First-principles data

## layered hexagonal (held flat) BeO with Mg on 50% of the cation sites, stress-free, one quasi-random Be24Mg24O48 cell
r2SCAN+rVV10 results
mean net Bader charge of Be: 1.76 e
mean net Bader charge of Mg: 1.74 e
mean net Bader charge of O: -1.75 e

## wurtzite-type ZnO with beryllium substituted on 25% of the cation sites, (0001) film at +2% biaxial strain, one quasi-random Zn36Be12O48 cell
r2SCAN+rVV10 results
mean net Bader charge of Be: 1.76 e

## antipolar o-ZrO₂ (Pbca) with 3.12% Be cation substitution compensated by 1.56% vacancies on the O sublattice, clamped to the polar phase's (001) plane at +2% biaxial strain, in its own lowest orientation, one quasi-random Zr31BeO63 cell
r2SCAN+rVV10 results
mean net Bader charge of Be: 1.75 e
mean net Bader charge of Zr: 2.69 e
mean net Bader charge of O: -1.35 e

## Pca2₁ HfO₂ with 3.12% Be on cation sites, compensated by vacancies on 1.56% of O sites, clamped to the polar phase's (001) plane at -2% biaxial strain, in its own lowest orientation, one quasi-random Hf31BeO63 cell
r2SCAN+rVV10 results
mean net Bader charge of Be: 1.76 e
mean net Bader charge of Hf: 2.73 e
mean net Bader charge of O: -1.37 e